1. WSi2 in I4/mmm, no. 139, cleavage along the (101) plane, C11b structure, cut between atomic planes 0.98 Å apart, with Si outermost on both sides: r2SCAN decohesion energy without relaxation at a separation of 0.15 Å beyond the equilibrium interplanar spacing 0.180 J/m^2, decohesion energy without relaxation at a separation of 0.3 Å beyond the equilibrium interplanar spacing 0.619 J/m^2, decohesion energy without relaxation at a separation of 0.45 Å beyond the equilibrium interplanar spacing 1.193 J/m^2, decohesion energy without relaxation at a separation of 0.55 Å beyond the equilibrium interplanar spacing 1.604 J/m^2, decohesion energy without relaxation at a separation of 0.6 Å beyond the equilibrium interplanar spacing 1.812 J/m^2, decohesion energy without relaxation at a separation of 0.8 Å beyond the equilibrium interplanar spacing 2.606 J/m^2
2. clean TiN (100) facet, reaction [C6H6N]* + Ru(PhEt)(Et-chd) → [C6H6N]Ru(PhEt)* + Et-chd (Ru(PhEt)(Et-chd) = (1-ethyl-1,4-cyclohexadiene)(ethylbenzene)ruthenium) at a full inhibitor layer of aniline (bound by aniline → C6H6N* + ½ H2; 4.5 per nm²), 1.78 nm² cell, gas at 10 Pa: transition-state theory on r2SCAN+rVV10 (remark: not checked against measurements; from a constrained structure, not a true saddle; its electronic state is in doubt; the final products' energy is unknown; with estimated vibrations) log10 of the net turnover frequency in s⁻¹ at 150 °C, neglecting competing reactions -69.4, log10 of the net turnover frequency in s⁻¹ at 250 °C, neglecting competing reactions -56.4, log10 of the net turnover frequency in s⁻¹ at 350 °C, neglecting competing reactions -47.5
3. α-quartz SiO2 in P3221, interstitial Fe, in its lowest form at each charge: r2SCAN (remark: the supercell may bias an open shell's anisotropy; not checked against measurements) lowest eigenvalue of the elastic dipole tensor in charge state +2, with the Fermi level at the VBM (positive for lattice expansion) -1.2 eV, intermediate principal component of the defect elastic dipole in charge state +2, Fermi energy at the valence-band maximum, positive for a defect that expands the host -0.5 eV, elastic dipole tensor, max. principal value (q = +2, EF at VBM, > 0 for expansion) 4.7 eV
4. free pair of neutral rubidium and lanthanum atoms, lowest electronic state found, relative to the separate atoms: scalar-relativistic Hartree-Fock (remark: not checked against measurements) interaction energy ΔE_int at 0.35 Å 8121.1 eV, interaction energy ΔE_int at 0.4 Å 5554.1 eV, interaction energy ΔE_int at 0.45 Å 3964.2 eV, interaction energy ΔE_int at 0.5 Å 2937.8 eV, interaction energy ΔE_int at 0.6 Å 1708.5 eV, interaction energy ΔE_int at 0.7 Å 1011.7 eV
5. free pair of neutral argon and xenon atoms, lowest electronic state found, relative to the separate atoms: scalar-relativistic Hartree-Fock (remark: the same calculation in r2SCAN missed its lab check on noble gases' repulsion below 80 eV) interaction energy ΔE_int at 0.25 Å 10032.9 eV, interaction energy ΔE_int at 0.3 Å 6611.1 eV, interaction energy ΔE_int at 0.35 Å 4464.1 eV, interaction energy ΔE_int at 0.4 Å 3144.3 eV, interaction energy ΔE_int at 0.45 Å 2298.5 eV, interaction energy ΔE_int at 0.5 Å 1732.7 eV
6. free pair of neutral vanadium and niobium atoms, lowest electronic state found, spin-unrestricted: scalar-relativistic r2SCAN net unpaired electron count at an internuclear distance of 0.25 Å 2, net unpaired electron count at an internuclear distance of 0.3 Å 2, net unpaired electron count at an internuclear distance of 0.35 Å 4, net unpaired electron count at an internuclear distance of 0.4 Å 4, net unpaired electron count at an internuclear distance of 0.45 Å 2, net unpaired electron count at an internuclear distance of 0.5 Å 0.00
7. an isolated pair of neutral O atoms, lowest electronic state found, relative to the separate atoms: scalar-relativistic r2SCAN (remark: not checked against measurements) interaction energy ΔE_int at 0.8 Å 13.88 eV, interaction energy ΔE_int at 0.9 Å 2.530 eV, interaction energy ΔE_int at 1 Å -2.857 eV, interaction energy ΔE_int at 1.1 Å -5.076 eV
8. amorphous InGaZnO4 of low density (5.24 g/cm³), In atom (bonded to 5 O at 2.05 to 2.20 Å) (the higher in coupling of 2 such), defect-free, quenched sample 1: HSE06 on r2SCAN geometries (remark: such values missed their lab check, which had only other elements; a learned potential made the glass) ¹¹⁵In C_Q 174 MHz